{"compound": "tetragonal Ag₂ZnSiTe₄", "space_group": "#82", "method": "TASK", "calculated direct–fundamental bandgap difference (TASK) [eV]": 0.00}
{"compound": "cubic Sc₃GaO₆", "space_group": "#206", "method": "TASK", "calculated direct–fundamental bandgap difference (TASK) [eV]": 0.00}